DFT results

r²SCAN gives CaCoGa3 (space group C2/m, no. 12) a V/N of 17.6 A^3/atom.

r2SCAN+rVV10 gives Rb3Tl4Cl8 (space group C2/m, no. 12) a theoretical minimum direct band gap of 0.47 eV and a theoretical E_g^SOC of 0.40 eV.

r²SCAN gives TbMnSi (space group Pnma, no. 62) (remark: 4f levels left out) a theoretical E_g of 0.00 eV.

r2SCAN+rVV10 predicts that SrBrCl (space group P21/m, no. 11) has an E_above_hull of 62 meV per atom, a cohesion energy of 4.23 eV atom⁻¹ and a density of 3.52 g/cc.

r2SCAN+rVV10 gives PdSnTe4 (space group P2/m) an unscreened Drude plasma energy of 4.55 eV, a minimum unscreened ħω_p over polarizations of 4.19 eV, an energy of the lowest-lying plasmon of 17.16 eV, a −ε_1/ε_2 at 633 nm of 0.91, a solar absorptivity of the opaque material of 28 % and a T_vis of a 10 nm film of 22 %.

r²SCAN predicts that NaPaOS2 (space group Cmcm, no. 63) has an average atomic basin volume of sodium from Bader analysis of 9.6 Å³, an average atomic basin volume of protactinium from Bader analysis of 17.4 Å³, an average atomic basin volume of oxygen from Bader analysis of 16.4 Å³ and an average atomic basin volume of sulfur from Bader analysis of 28.2 Å³.

r²SCAN predicts that Rh3AgZn4 (space group P4/mmm, no. 123) has a modulus of rigidity (G) of 67.2 GPa, a modulus of elasticity of 177 GPa, a Poisson coefficient of 0.32, a density of 10.2 g/cc, a B of 161 GPa and a universal anisotropy index A^U of 0.84.

r²SCAN gives SrCaSn2O6 (space group Pmc21, no. 26) an electric field gradient (EFG) V_zz at strontium nuclei of -5.31 ×10²¹ V/m², a Sr quadrupolar asymmetry parameter η_Q of 0.63, a magnitude of the Sr quadrupole coupling constant of 39.2 MHz, a highest Sr NQR frequency of 6.31 MHz, an electric field gradient (EFG) V_zz at calcium nuclei of -2.39 ×10²¹ V/m² and a Ca quadrupolar asymmetry parameter η_Q of 0.01.